DFT results

r2SCAN run on rutile GeO2 (P42/mnm), vacancy of O next to a vacancy of O finished: binding energy Eb for Va_O^{0} + Va_O^{2+} -> (Va_O-Va_O)^{2+} (isolated defects minus complex) = 1.95 eV, binding energy Eb for Va_O^{0} + Va_O^{+} -> (Va_O-Va_O)^{+} (isolated defects minus complex) = 1.62 eV, binding energy Eb for Va_O^{0} + Va_O^{0} -> (Va_O-Va_O)^{0} (isolated defects minus complex) = 1.15 eV
r2SCAN run on SrCa2Ag (Cmcm), (100) surface, ending in SrCa2Ag over SrCa2Ag finished: work function = 2.8 eV
r2SCAN run on ordered Hf0.5Zr0.5O2 (Pc), La–Y complex (LaHf–YHf), long-range-ordered alloy finished: binding energy Eb for La_Hf^{0} + Y_Hf^{0} -> (La_Hf-Y_Hf)^{0} (isolated defects minus complex) = 0.34 eV, binding energy Eb for La_Hf^{-} + Y_Hf^{-} -> (La_Hf-Y_Hf)^{2-} (isolated defects minus complex) = -0.19 eV
r2SCAN with HSE06 band edges run on cadmium silicon diphosphide (CdSiP2) (I-42d), Li-on-Cd substitution (LiCd), optimal growth conditions for forming the defect finished: defect formation energy at the valence band maximum (q = 0) = 1.23 eV, defect formation energy at the valence band maximum (q = -1) = 1.27 eV
r2SCAN+rVV10 on a learned potential's paths run on beta-divanadium pentoxide, O vacancy diffusion, ion charge: -2, path: the easiest finished: migration barrier = 0.92 eV
r2SCAN run on Y-Ir compound Y5Ir3 (P4/ncc), (1 1 0) facet, Y2Ir2-terminated, with 2 Y beneath and, on the other side, terminated by 2 Y, with Ir beneath finished: γ_avg = 1.29 J/m2, tensile surface stress averaged over both faces and all in-plane directions = 0.6 N/m
r2SCAN run on Y2P4O13 (C2221), (0 1 0) facet, terminated by 2 O, with P2O2 beneath finished: occupied surface-state level above the bulk VBM = 1.03 eV, depth of empty surface states below the conduction band minimum = 0.15 eV, azimuthally averaged tensile surface stress = 1.2 N/m
r2SCAN run on L12 Al3Ho, (1 1 1) facet, Al3Ho-terminated, with Al3Ho beneath finished: work function = 4.2 eV
r2SCAN run on cerium(III) nitride (CeN) (Fm-3m), (1 1 1) facet, terminated by a half-occupied layer of N, with Ce beneath finished: work function = 3.5 eV
HSE06 run on bixbyite scandium sesquioxide, Ta diffusing interstitially, +2 charge state, unpaired electrons: 3 (remark: If the spin changes on the way, to 1 unpaired electrons, the barrier in r2SCAN could be as low as 2.02 eV; If the spin changes on the way, to 1 unpaired electrons, the barrier in HSE06 could be as low as 2.12 eV) finished: migration barrier for 3D diffusion = 2.29 eV
r2SCAN run on beta-gallium sesquioxide, Mg–Mg complex (MgGa–MgGa) finished: (+/0) thermodynamic transition level above the valence band edge = -0.08 eV, (0/-) thermodynamic transition level above the valence band edge = 0.18 eV, (-/2-) thermodynamic transition level above the valence band edge = 0.62 eV
r2SCAN+rVV10 run on Cd2GeSiAs4 (I-4), (1 1 0) facet, As-terminated, with CdSi beneath, from the bulk band edges finished: IP = 5.1 eV
r2SCAN+rVV10 run on Bi3InS6 (bismuth indium sulfide) (Cmc21), (0 1 0) facet, terminated by 2 S, with S and 3 Bi beneath, from the bulk band edges finished: E_vac − E_CBM = 4.7 eV
r2SCAN with HSE06 band edges run on ordered Sn0.5Ge0.5O2 (Cmmm), Ge antisite on the Sn site (GeSn), optimal growth conditions for forming the defect finished: defect formation energy at the valence band maximum (q = +1) = -0.68 eV, defect formation energy at the valence band maximum (q = 0) = -0.10 eV
r2SCAN with HSE06 band edges run on Y3ScO6 (yttrium scandium oxide) (Cmc21), Mg-on-Sc substitution (MgSc) finished: FWHM at 300 K of the luminescence from electron capture by a centre of charge 0 = 0.71 eV
HSE06 run on Zr2N2Se (P63/mmc), (10-12) facet, Zr-terminated, with N beneath, from the bulk band edges finished: IP = 4.3 eV
r2SCAN run on zincblende indium monophosphide, S diffusing interstitially, neutral finished: migration barrier for 3D diffusion = 0.91 eV
HSE06 run on monoclinic hafnium(IV) oxide, Mg–W complex (MgHf–WHf) finished: total magnetic moment in charge state 0 = 0 Bohr magnetons, total magnetic moment in charge state -1 = 1 Bohr magnetons, total magnetic moment in charge state -2 = 2 Bohr magnetons, total magnetic moment in charge state -3 = 3 Bohr magnetons
r2SCAN run on RbV3O8 (P21/m), (010) surface, ending in O (out of VO) over V (out of VO), O, O, RbVO2, O, O and VO, from the bulk band edges finished: IP = 7.9 eV
r2SCAN+rVV10 with HSE06 band edges run on 2H-stannic sulfide (P-3m1), Al-on-Sn substitution (AlSn) finished: FWHM at 300 K of the luminescence from electron capture by a centre of charge 0 = 0.45 eV
r2SCAN with HSE06 band edges run on keutschite (Cu2AgAsS4), vacant S site (VS), optimal growth conditions for forming the defect (remark: further charges may be stable) finished: formation energy for EF in the middle of the band gap = 0.76 eV
r2SCAN run on SrPd3Al2 (P6/mmm), (10-10) surface, ending in half a plane of SrPd over Al finished: work function = 2.7 eV
HSE06 run on ordered Hg0.5Cd0.5S (Pna21), S antisite on the Cd site (SCd) (remark: further charges may be stable) finished: (3+/2+) thermodynamic transition level above the valence band edge = 0.09 eV, (3+/2+) thermodynamic transition level below the conduction band edge = 1.23 eV, (2+/+) thermodynamic transition level above the valence band edge = 0.28 eV, (2+/+) thermodynamic transition level below the conduction band edge = 1.05 eV, (+/0) thermodynamic transition level above the valence band edge = 0.67 eV, (+/0) thermodynamic transition level below the conduction band edge = 0.66 eV
HSE06 run on AgInS2O8 (C2/m), Cl-on-O substitution (ClO), 4i Wyckoff site with reduced coordinates (0.27, 0, 0.11) finished: (+/-) thermodynamic transition level above the valence band edge = 2.23 eV, (+/-) thermodynamic transition level below the conduction band edge = 2.08 eV